Q: What does r2SCAN give for Zr6Ir16Si7 (Fm-3m, No. 225)?
A: The density is 14.48 g/cm³, the energy above competing phases is 78 meV/atom, the cohesive energy is 7.14 eV/atom and the states at Fermi level is 0.65 per eV per atom.

In the lab, TiNiGe (Pnma) shows a density of 7.11 g/cm³ (NiTiSi type, 293 K, X-ray density, X-ray diffraction).
Q: What does PBE give for TiNiGe (Pnma, No. 62)?
A: The density is 7.07 g/cm³, the energy above competing phases is 10 meV/atom, the cohesive energy is 5.27 eV/atom and the states at Fermi level is 0.15 per eV per atom.